We ran PBEsol-1/2 on O 2p on beta-plumbic oxide (shells: O 2p) and found that its minimum direct gap minus fundamental gap (PBEsol-1/2 on O 2p) is 0.00 eV.